- R-31 (P21): rev-vdW-DF2 density ρ 1.70 g/cm3
- HgZn(SCN)4 (I-4): r2SCAN density ρ 2.91 g/cm3, ΔE vs. competing phases 273 meV atom⁻¹, atomization energy per atom 4.43 eV per atom
- Na2Hg3PbBi4 (P4/mmm): PBEsol density ρ 10.18 g/cm3, DOS at EF 0.37 per eV per atom
- lithium rhodanide (Pmmn): r2SCAN+rVV10 density ρ 1.83 g/cm3, ΔE vs. competing phases 168 meV atom⁻¹, atomization energy per atom 4.71 eV per atom
- K2NiF4-type Rb2MgF4 (I4/mmm): r2SCAN density ρ 3.95 g/cm3, ΔE vs. competing phases -9 meV atom⁻¹
- YbCoC2 (Amm2): r2SCAN density ρ 9.09 g/cm3, ΔE vs. competing phases -49 meV atom⁻¹, atomization energy per atom 5.77 eV per atom, DOS at EF 0.44 per eV per atom
- LiMgPb (P-62m): r2SCAN density ρ 5.75 g/cm3, ΔE vs. competing phases 9 meV atom⁻¹, atomization energy per atom 2.31 eV per atom, DOS at EF 0.21 per eV per atom
- sodium magnesium hydride (R-3c): r2SCAN density ρ 1.51 g/cm3, atomization energy per atom 2.25 eV per atom